Computed values

amorphous InGaZnO4, O atom (neighbours Ga at 1.83 Å (which has 4 O), Ga at 1.92 Å (4 O), In at 2.28 Å (4 O); 2.8 Å from the defect) at an O vacancy (charge 0; the missing O was bonded to 2 In and 2 Ga; nearest metals In at 1.6 Å, Ga at 2.0 Å, Ga at 2.4 Å, In at 2.6 Å and Zn at 2.9 Å) by r2SCAN ΔSCF (remark: not checked against measurements; a learned potential made the glass) -> core-level O 1s binding-energy shift (relative to its element's mean in the defect-free film) -0.72 eV
amorphous indium gallium zinc oxide with an atomic ratio of In:Ga:Zn = 2:1:3, O atom (neighbours Zn at 1.90 Å (which has 4 O), Zn at 1.92 Å (5 O), In at 2.17 Å (6 O), Zn at 2.50 Å (5 O)), quenched sample no. 1, free of defects by r2SCAN ΔSCF (remark: not checked against measurements; a learned potential made the glass) -> core-level O 1s binding-energy shift (relative to its element's mean in the defect-free film) -1.12 eV
amorphous Ga-Zn-O with Ga:Zn = 1:2, O atom (of a hydroxyl; neighbours Ga at 1.88 Å (which has 4 O), Zn at 1.98 Å (4 O), Zn at 2.24 Å (5 O); H at 1.003 Å; 1.0 Å from the defect) at interstitial H (charge +1; as a hydroxyl; nearest metals Ga at 2.4 Å, Zn at 2.5 Å, Zn at 2.5 Å, Zn at 2.6 Å and Zn at 2.8 Å) by r2SCAN ΔSCF (remark: a learned potential made the glass; includes a lasting rearrangement of the glass; without the cell's charged background, about 0.2 eV higher per unit of positive charge) -> core-level O 1s binding-energy shift (relative to its element's mean in the defect-free film) 1.90 eV
amorphous indium gallium zinc oxide with an atomic ratio of In:Ga:Zn = 1:2:1, O atom (neighbours Zn at 1.92 Å (which has 4 O), Ga at 1.95 Å (5 O), In at 2.19 Å (5 O), In at 2.22 Å (6 O)), quenched sample no. 3, free of defects by r2SCAN ΔSCF (remark: not checked against measurements; a learned potential made the glass) -> core-level O 1s binding-energy shift (relative to its element's mean in the defect-free film) -0.36 eV
alpha-quartz SiO2 [P3221], Sn on Si's site next to interstitial O, charge 0, atom: O with 1 O at 1.52 Å, 1 Si at 1.66 Å and 1 Sn at 2.39 Å, bonded to the defect's own O by HSE06 ΔSCF on r2SCAN geometries (remark: such values missed their lab check) -> core-level O 1s binding-energy shift (relative to the perfect crystal) 1.13 eV
clean NiSi(010) surface (indexed in Pnma with b as the shortest axis), O atom (bonded to 2 Si of the surface; one of 2 alike) of reacted O2 (split into 2 × O (on Si)), at a coverage of 0.89/nm² by RPBE ΔSCF on r2SCAN+rVV10 geometries (remark: not checked against measurements; the thin slab distorts; the surface is metastable, as it has a lower form; other products may be lower) -> core-level O 1s binding-energy shift (relative to O bonded to 2 H in gaseous H2O, after adding the adsorbate-free surface's work function) -4.97 eV
amorphous In-Ga-Zn oxide (In:Ga:Zn = 2:2:1), O atom (of a hydroxyl; neighbours Ga at 1.97 Å (which has 5 O), Ga at 1.99 Å (5 O), Zn at 2.37 Å (5 O); H at 0.990 Å; 0.99 Å from the defect) at interstitial H (charge +1; as a hydroxyl; nearest metals Ga at 2.3 Å, Ga at 2.5 Å, Ga at 2.5 Å, In at 2.6 Å and Zn at 3.0 Å) by HSE06 ΔSCF on r2SCAN geometries (remark: a learned potential made the glass; without the cell's charged background, about 0.2 eV higher per unit of positive charge) -> core-level O 1s binding-energy shift (relative to its element's mean in the defect-free film) 1.58 eV
2×1-reconstructed Si(100) slab with both atoms of every dimer singly F-terminated, O atom (in CO; bonded to C) of reacted CO (inserted into a surface Si-Si bond), at a coverage of 0.85/nm² by HSE06 ΔSCF on r2SCAN+rVV10 geometries (remark: not checked against measurements; other products may be lower; less sure, as electrons probably drifted into a level that the hole pulls down) -> core-level O 1s binding-energy shift (relative to O bonded to C in gaseous CO) -5.52 eV
bare Ru(0001), O atom (bonded to N) of intact adsorbed NO, coverage 0.99 per nm² by r2SCAN ΔSCF on r2SCAN+rVV10 geometries (remark: not checked against measurements) -> core-level O 1s binding-energy shift (relative to O bonded to 2 H in gaseous H2O, after adding the adsorbate-free surface's work function) -4.65 eV, initial-state part of the O 1s shift (relative to O bonded to 2 H in gaseous H2O, after adding the adsorbate-free surface's work function) 1.59 eV, final-state (screening) part of the O 1s shift (relative to O bonded to 2 H in gaseous H2O, after adding the adsorbate-free surface's work function) -6.24 eV
wurtzite zinc monoxide [P63mc], defect pair of Cu incorporated on the Zn sublattice and In incorporated on the Zn sublattice, charge 0, atom: O with 2 Zn at 1.96 Å, 1 In at 2.03 Å and 1 Cu at 2.24 Å, 2.0 Å from the defect by HSE06 ΔSCF on r2SCAN geometries (remark: such values missed their lab check) -> core-level O 1s binding-energy shift (relative to the perfect crystal) -0.20 eV
hydroxylated (0001) surface of α-Al2O3 with a bridging OH density of 15.3 nm⁻², O atom (in C2H6AlO3; bonded to H, O and Al; donating an H bond to O) of the adsorbed product of the step O-AlMe2* + O3 → O-AlMe(CH2-OOOH)* (earlier: AlMe3 monomer binds at O-H and loses Me as CH4), at a coverage of 0.73/nm² by PBEsol ΔSCF on r2SCAN+rVV10 geometries (remark: not checked against measurements; the product may have lower forms) -> core-level O 1s binding-energy shift (relative to O bonded to O in gaseous O3) -4.23 eV
bare Ge(100) p(2×2) surface with tilted dimers, O atom (bonded to H and C) of intact adsorbed acetic acid, at a coverage of 0.78/nm² by HSE06 ΔSCF on r2SCAN+rVV10 geometries (remark: not checked against measurements; less sure, as electrons probably drifted into a level that the hole pulls down) -> core-level O 1s binding-energy shift (relative to O bonded to H and C in gaseous AcOH) -1.24 eV